Simulation summary

- HBr/AlN(0001) with OH and H₂O on the top-layer Al atoms in a 3:1 ratio, coverage 1.00 per nm², reacted: split into Br (unbound) and H (on O), 1 Br-H bond opened: r2SCAN+rVV10 (remark: not checked against measurements; the slab has an unscreened polarization field; the surface is metastable, as it has a lower form; other products may be lower) energy change on reactive adsorption of the gas-phase molecule (negative if exothermic) -1.13 eV
- bare monoclinic ZrO2(-111), surface Zr atom (bonded to 6 O, and to Cl of the adsorbate; 1.1 Å below the adsorbate-free surface's top heavy atom; one of 2 alike) beside intact adsorbed TaCl5, coverage 0.75 per nm²: PBEsol ΔSCF on r2SCAN+rVV10 geometries (remark: its lab check passed, but had no case like this; its calibration, in a metal, may not carry over; less sure for a transition metal in a compound) Zr 3d5/2 core-level binding energy (CLBE, from the surface's pre-adsorption vacuum level, aligned to one measured peak) 186.48 eV
- A-La₂O₃, Si replacing La (Si_La), charge 0, spin 1/2, about Cs symmetry, nucleus: La with 7 O at 2.39 to 2.85 Å, with the most spin, mean of 2 alike: PBEsol on HSE06 geometries (remark: hardly checked against measurements for such a metal; this charge is never the stable one; probably depends on the cell's size; the orbital term is left out, and may be large; the isotropic part lacks core polarization) ¹³⁹La isotropic hyperfine coupling constant 34.5 MHz, lanthanum-139 axial hyperfine parameter b (with A∥ = a + 2b) 10.2 MHz
- alpha-quartz SiO₂, Tc replacing Si (Tc_Si), charge -1, spin 2, about C2 symmetry, nucleus: O with 2 Si at 1.61 to 1.63 Å, 4.24 Å from the atom with the most spin, mean of 2 alike: DD-PBE0 on HSE06 geometries isotropic ¹⁷O HFCC -0.54 MHz, anisotropic part b of the ¹⁷O hyperfine interaction (A∥ = a_iso + 2b) -0.29 MHz, eQV_zz/h at the ¹⁷O nucleus -4.83 MHz, atomic spin population (Voronoi partitioning) 0.004 electrons
- Ge,Ti-codoped polar orthorhombic Hf₀.₅Zr₀.₅O₂ (Pca2₁) with 3.12% Ge and 3.12% Ti on the cation sites, cell relaxed to zero stress, single Hf₁₅Zr₁₅GeTiO₆₄ SQS, all units switched together through Pbcm, oxygen penetrating the cation planes: HSE06 on r2SCAN+rVV10 geometries theoretical VBM–CBM gap (at the transition state) 4.78 eV
- non-crystalline In-Ga oxide of metal composition In:Ga = 2:1, O atom (bonded to 4 In; to 3 In and 1 Ga without the defect; 1.98 Å from the defect) at an O vacancy holding one H (charge +1; as H on metal; the missing O was bonded to 4 In; nearest metals In at 2.0 Å, In at 2.3 Å, In at 2.4 Å, In at 2.5 Å and In at 3.3 Å): DFT-r2SCAN (remark: not checked against measurements; a learned potential made the glass; includes a lasting rearrangement of the glass; without the cell's charged background, about 0.2 eV higher per unit of positive charge; with the core hole its sign may differ) O 1s BE shift (initial state only) vs. mean O BE of the defect-free film -0.09 eV, initial-state chemical shift of the O 1s XPS binding energy from the same atom's defect-free value -0.06 eV
- the reaction CH3CH2OH* → CH3CH2O* + H* on Mo(110) precovered with 3.6 PF3 per nm², 1.12 nm² cell: r2SCAN+rVV10//rev-vdW-DF2 (remark: not checked against measurements) energy change of the surface reaction, each species adsorbed on its own -1.60 eV
- low-k OSG hydrolysis in water with H₃PO₄ assisting (cluster Si(CH₃)(OH)₂-OH, Si-O bond broken), associative attack at 1 molar etchant, with 3 more water molecules included explicitly: LC-ωPBE-D3(BJ)/SMD//B3LYP-D4 (remark: this method missed its lab check; in ωB97M-V/SMD it lies below a neighboring minimum, so is no barrier from that side) G(TS1) − ΣG(isolated reactants) at 25 °C (Si–O bond formation and 2 H transfers) 76.0 kJ/mol
- SiH₂CH₃ on Ni/Si-terminated NiSi(111) + 1.3 iPr-amd/nm² precoverage, 1.54 nm² cell, iPr-amd: N,N'-diisopropylacetamidinate: rev-vdW-DF2 (remark: this method missed its lab check on clean surfaces) ΔE_form with CH₄, SiH₄ and H₂ gases as the energy reference -0.57 eV
- non-crystalline In-Zn oxide of metal composition In:Zn = 2:1, In atom (with a share of the trapped electrons; neighbours O at 2.14, 2.15, 2.15 and 2.21 Å; nearest metal In at 2.73 Å; 2.3 Å from the defect) at an O vacancy holding one H (charge -1; as H on metal; the missing O was bonded to 3 In; nearest metals In at 1.7 Å, In at 2.3 Å, In at 2.5 Å, In at 3.0 Å and In at 3.0 Å): HSE06 on r2SCAN geometries (remark: such values missed their lab check, which had only other elements; a learned potential made the glass; the structure isn't a minimum in HSE06; it may ionize in a larger cell; metals trap two of the electrons, and in HSE06 such forms are almost never as stable as charge +1) C_Q (e²qQ/h) of ¹¹⁵In -247 MHz, asymmetry parameter η of the electric field gradient tensor 0.37
- a-InGaZnO (In:Ga:Zn = 1:3:2), O atom (bonded to 1 In, 1 Ga and 2 Zn at 1.86 to 2.20 Å), non-defective cell, melt-quench realization 6: HSE06 on r2SCAN geometries (remark: such values missed their lab check; a learned potential made the glass) NQCC C_Q for ¹⁷O 4.50 MHz
- α-Ga₂O₃, C replacing O (C_O), q = -1, 1 unpaired spin, defect density 1e20 cm⁻³, without phonon-carrier scattering: HSE06 (partly with r2SCAN force constants) + T-matrix and Boltzmann transport (remark: the same calculation in r2SCAN missed its lab check on dopants that give free carriers; the defect's scattering is probably a little low; leaves out scattering by the defect's spin or reorientation; the change in the bonds probably reaches beyond the atoms calculated) lattice thermal conductivity perpendicular to the c axis at 300 K 13.5 W/m-K, c-axis lattice thermal conductivity κ_L at 300 K 14.8 W/m-K
- CH₃CH(CH₂)NC(CH₃)NCH(CH₃)CH₃ on Co/Si-terminated CoSi(100) with 15.4 preadsorbed Si atoms per nm², A = 1.56 nm²: rev-vdW-DF2 (remark: the surface itself rearranges; the layer rearranges into a lower form than its reference; an adsorbed state may be short-lived; the layer is metastable) shortest interfacial C–Si bond, adsorbate C to surface Si 1.92 Å, shortest interfacial N–Si bond, adsorbate N to surface Si 1.87 Å, longest C-C bond length in the adsorbate 1.55 Å, maximum C-N bond length within the adsorbate 1.49 Å
- the product complex of the gas-phase protolysis Al(N(CH3)2)3 + N2H4 → Al(N(CH3)2)2(NH2NH) + HN(CH3)2, singlet: PW6B95-D3(BJ)//ωB97X-D3(BJ) (remark: not checked against measurements) enthalpy change from the free reactants at 298 K -111.1 kJ/mol
- Si on C's site near the interface of nitrided SiO2 on the polar faces of 4H-SiC, 0.4 Å into the 4H-SiC from interface 2, the C face, (000-1), of 4H-SiC against nitrided SiO2, at a site bonded to 1 O + 3 Si: DFT-HSE06 (remark: one site in one model) net spin magnetic moment in charge state +1 1 Bohr magnetons, shortest bond length of the Si atom, to O, charge state +1 1.590 Å, IAO charge of the Si atom, charge state +1 0.55 e, Hirshfeld spin on the main spin-bearing atom, Si, q = +1 0.18 Bohr magnetons
- a-InGaZnO (In:Ga:Zn = 1:1:2), O atom (bonded to 1 In, 1 Ga and 2 Zn; 2.82 Å from the defect) at an O vacancy holding one H (charge +1; as H on metal; the missing O was bonded to 2 In and 2 Zn; nearest metals Zn at 1.7 Å, In at 2.2 Å, In at 2.5 Å, Zn at 2.7 Å and Ga at 3.2 Å): LAK on r2SCAN geometries (remark: such values missed their lab check; a learned potential made the glass) NQCC C_Q for ¹⁷O -1.78 MHz
- amorphous SiOCN with 11% H (modelled as Si40O40N18C10H14), reaction Si-N + H2S → Si-SH + H-N of one molecule with one Si-N bond, at one 1.72 Å bond picked for a low transition state, with the attacked Si bonded to 1 O and 3 N, and the leaving N to 1 H and 2 Si at angles of 116° and 116° to the bond: r2SCAN+rVV10 (remark: not checked against measurements; the glass is a bond-switching model) energy of the pre-reaction complex relative to the gas-phase molecule and the bare glass -0.54 eV
- the reaction HCOOH* → CHOH* + O* on Rh(211) precovered with 1.7 (EtCp) per nm², 1.78 nm² cell: harmonic transition-state theory on RPBE//rev-vdW-DF2 (remark: any barrier to entering the layer is left out) log10 of the reactive sticking coefficient at 300 °C, neglecting site blocking by the layer -12.1
- an NbOI2-type monolayer of NbOI2, at +1% biaxial strain, relaxed from a polar start: DFT (LDA) (remark: not checked against measurements) VB edge position relative to E_vac on the upper side -5.398 eV, E_CBM − E_vac (top side) -4.781 eV
- non-crystalline Ga-Zn oxide of metal composition Ga:Zn = 1:1, O atom (bonded to 2 Ga and 1 Zn; 2.65 Å from the defect) at an O vacancy holding one H (charge -1; as H on metal; the missing O was bonded to 2 Ga and 2 Zn; nearest metals Ga at 1.7 Å, Zn at 2.1 Å, Ga at 2.3 Å, Zn at 2.4 Å and Zn at 2.8 Å): HSE06 on r2SCAN geometries (remark: such values missed their lab check; a learned potential made the glass; it may ionize in a larger cell; metals trap two of the electrons; the sign means little, as η is near 1) NQCC C_Q for ¹⁷O -4.68 MHz
- (2×1) dimer reconstruction of silicon (100) bearing one chemisorbed hydrogen atom on each dimer atom, reaction Si-H* + MgCp2 → Si-C5H5* + MgH(C5H5) (ligand's swap with surface hydrogen), simulation cell of area 1.18 nm²: HSE06-D3(BJ)//r2SCAN+rVV10 (remark: its k-points omit Γ, so the gap may be too wide) theoretical E_LUMO − E_HOMO of the thin slab before the step (surface states counted) 2.12 eV, E_HOMO (slab, vs. vacuum, before reaction) -5.50 eV, E_LUMO − E_vac of the slab before reaction -3.38 eV, theoretical transition-state bandgap of the thin slab with surface states included 2.07 eV, theoretical energy gap of the reacted thin slab including surface states once any gaseous product has left 2.12 eV, highest occupied level of the slab relative to the vacuum level after the reaction and removal of any gaseous product -5.42 eV
- pristine Ir(111) slab, band of the symmetric C-H stretch of CH3 bonded to Si (2 modes per cell) at the reacting site after the step SiMe3* → SiMe2* + Me* (earlier: SiMe3(NMe2) dissociates at its bond to NMe2), simulation cell of 1.0 nm²: DFT-PBEsol (remark: such values missed their lab check in r2SCAN+rVV10; the product may have lower forms) intensity-weighted mean harmonic frequency 2905 1/cm
- a Si dangling bond (backed by three Si) near the interface of HfSiO4 on Si(001), 0.5 Å into the Si from interface 2, the lower (001) face of Si against HfSiO4, total charge 0, reaction: Si• + H2O → Si-OH + H: DFT-r2SCAN (remark: one path at one site in one model; the released atom ends up bonded, not free; an end point may not be fully relaxed; more than one step, with one saddle converged; the path dips below its start; not checked against measurements) barrier for the forward reaction 0.86 eV
- amine-functionalized monoclinic HfO₂(001) bearing 3.8 bridging NH₂ and 3.8 bridging OH groups per square nanometer, surface Hf atom (bonded to 5 O and N, and to O of the adsorbate; 1.2 Å below the adsorbate-free surface's top heavy atom) beside intact adsorbed HCOOH, surface coverage 0.95 nm⁻²: PBEsol ΔSCF on r2SCAN+rVV10 geometries (remark: its lab check passed, but had no case like this; the surface is metastable, as it has a lower form; its calibration, in a metal, may not carry over; at best metastable, as a reacted form is lower; less sure for a transition metal in a compound) Hf 4f7/2 core-level binding energy (CLBE, from the surface's pre-adsorption vacuum level, aligned to one measured peak) 20.34 eV
- prereaction complex for the ligand exchange Ta(CH₃)₂I₃(g) + Al(CH₃)₃(g) → Ta(CH₃)₃I₂(g) + Al(CH₃)₂I(g), in the singlet electronic state: PBE0-D3(BJ)//ωB97X-D3(BJ) (remark: not checked against measurements) enthalpy change from the free reactants at 298 K -33.5 kJ/mol
- diffusion of the pair of substitutional Cu and a vacancy on Al sites along the coincidence interface of Al3Sc(111) with Ti-terminated TiN(111), matched at 1:4 surface cells, rotated by 0°, TiN strained by -3.4% and -3.4%: DFT-PBEsol (remark: the same calculation in r2SCAN missed its lab check; an idealized interface) E_seg relative to the same defect in bulk Al₃Sc (negative = bound) 0.48 eV
- zinc-blende AlAs (F-43m), Ta on Al's site, charge +2, no free-carrier scattering, 1e20 defects/cm³: PBEsol (partly with r2SCAN force constants) + T-matrix and Boltzmann transport (remark: the same calculation in r2SCAN missed its lab check on dopants that give free carriers; the defect's scattering is probably a little low; from a small supercell, whose images affect the defect strongly) LTC at 300 K with the defect modelled solely by changes in interatomic force constants 32.3 W/m-K
- reconstructed bare β-Si₃N₄(0001), one impact of a neutral 25 eV Cl atom, normal impact, 0.1 Å off the highest Si site, straight-line path 0.10 Å from an Si 0.6 Å beneath the top and 1.66 Å from an N at the top, slab temperature 0 K: r2SCAN molecular dynamics (remark: one trajectory, not a mean) kinetic energy of the remaining atoms at the end of the simulation (304 fs) 5.78 eV, final potential energy gain after 304 fs 5.25 eV, final energy loss to the surrounding solid through damping after 304 fs 13.91 eV
- an O vacancy with added NH near the interface of amorphous Al2O3 on monolayer MoS2, 1.5 Å into the amorphous Al2O3 from interface 1: HSE06+D3(BJ) (remark: one site in one model; includes a wider rearrangement of the stack; a lower structure may be missing; not checked against measurements) passivation reaction energy (negative if exothermic) exchanging atoms with N2 molecules and H2 molecules (Fermi level at mid-gap of monolayer MoS2) -0.15 eV, passivation reaction energy (negative if exothermic) from NH3, releasing H2 (Fermi level at mid-gap of monolayer MoS2) 0.97 eV
- Mn diffusion along the Σ5 (001) twist grain boundary in fcc Cu: DFT-r2SCAN (remark: this method missed its lab check; may depend on the cell's width) Arrhenius activation energy for diffusion along [-130], including any point-defect formation term 1.01 eV, activation energy difference relative to bulk diffusion, along the easiest direction -0.97 eV, activation energy in the easiest direction minus the bulk value, plus the segregation energy -1.22 eV
- surface reaction Al(iPr-amd)(CH₃)₂(a) → Al(CH₃)₂(a) + iPr-amd(a) on a slab of Al-terminated Ni₂Al₃(10-11), iPr-amd: N,N'-diisopropylacetamidinate: harmonic transition-state theory on r2SCAN+rVV10//rev-vdW-DF2 (remark: the same calculation in rev-vdW-DF2 missed its lab check on barriers; the saddle has no imaginary mode on a rigid slab; the barrier may be far too high, as the path may not begin at the reactant's lowest pose; the saddle is mainly another motion than the bond's breaking) base-10 logarithm of the forward reaction rate constant in s⁻¹ at 200 °C 7.1, base-10 logarithm of the forward reaction rate constant in s⁻¹ at 300 °C 8.3, base-10 logarithm of the forward reaction rate constant in s⁻¹ at 400 °C 9.1, log10 k_b (s⁻¹ per site, unit coverages) at 300 °C 3.0, log10 of the reactive sticking coefficient at 300 °C 0.0
- a shorted capacitor of tetragonal (P4mm) PbZr0.5Ti0.5O3 (001) between Ir(001) electrodes, 17 cation planes thick, ending in (Zr,Ti)O2, ordered alloy, fcc Ir strained to fit the film, abrupt single-domain model: LDA on r2SCAN+rVV10 geometries (remark: not checked against measurements; carriers spilled into the film in r2SCAN+rVV10, so barriers and fields reflect a pinned band edge, not the interface) internal electric field along the film normal (positive along the polarization) -3.1 MV/cm